Calculated properties

Crystal & Symmetry & System & Functional & Remark & Result & expt. \\
\hline
Mo3Ru2Ni & P-6m2 & - & PBEsol+SOC & - & DOS near E$_{F}$ (about ±0.2 eV) 0.870 states/eV per atom & - \\
Pd1 Sb2 & Pnnm & - & WC & without LO-TO splitting & highest optical phonon frequency at Γ 209 cm⁻¹ & - \\
Au2 Si1 Te4 Zn1 & I$\bar{4}$ & - & MACE-MPA-0 (machine-learned potential) & - & ΔE$_{f}$ -0.15 eV per atom & - \\
Ag1 As2 Ga3 Te2 & P$\bar{4}$m2 & - & DFT-r2SCAN & doubtful: the gap is so narrow that the bands may be inverted & hole effective mass (harmonic mean over directions) 0.093 m0 & - \\
VO$_{2}$(R) & - & at the lattice parameters of CrO$_{2}$ & DFT-PBEsol & - & DOS near E$_{F}$ (about ±0.2 eV) 0.516 states/eV per atom; spin polarisation of the electronic states near the Fermi level 93.37 %; maximum local spin moment 0.796 Bohr magnetons & - \\
trigonal Se & P3121 & +3% biaxial strain in the (0001) plane & r2SCAN+D3(BJ) & - & lowest optical-branch frequency at the BZ center (negative for an imaginary mode) 98.14 cm⁻¹; isotropic average of the lattice thermal conductivity tensor at room temperature 1.510 W/m-K; basal-plane (⊥ c) lattice thermal conductivity at room temperature 0.499 W/m-K; lattice thermal conductivity in the c direction at room temperature 3.530 W/m-K; average lattice thermal conductivity of the isotopically pure crystal at room temperature 1.531 W/m-K & unstrained Se (P3121): thermal conductivity 2.04 W/(m K) (300 K); unstrained Se (gray (trigonal), P3121): thermal conductivity 1.31 W/(m K) (in the basal plane, 298 K), thermal conductivity 4.52 W/(m K) (along c, 298 K) \\
Al3 As2 Sb1 & P3m1 & biaxial ε$_{∥}$ = -1%, (0001) plane & DFT-r2SCAN & - & strain energy per atom 2.399 meV atom⁻¹; average in-plane stress (tensile positive) -1.553 GPa & - \\
orthorhombic CsPbBr3 & Pnma & - & DFT-PBEsol & without LO-TO splitting & highest optical phonon frequency at Γ 145 cm⁻¹ & - \\
MgMoN2 & P63/mmc & - & PET-OMAD-S (machine-learned potential) & - & elastic stiffness c44 179.1 GPa; Poisson's ratio (Voigt–Reuss–Hill average) 0.188; polycrystalline longitudinal sound velocity 8.947 km/s; isotropic aggregate V$_{S}$ 5.545 km/s; Θ$_{D}$ (elastic) 857.5 K & - \\
Hf1 Se2 Te2 V1 & P$\bar{6}$m2 & - & optB88-vdW & - & net magnetization 0.18 μ_B/atom & - \\
CdSiF6 & R-3 & -2% biaxial strain in the (10-10) plane & DFT-PBEsol & - & calculated E$_{g}$^dir 5.288 eV & - \\
Nb1 V4 & R$\bar{3}$m & - & DFT-r2SCAN & - & mean atomic volume 14.2 Å^3/atom & - \\